Simulation summary

- MnSnO2 (space group Cc): r²SCAN+U crystallographic density D_x 5.40 g/cm^3, formation energy with respect to competing phases 227 meV atom⁻¹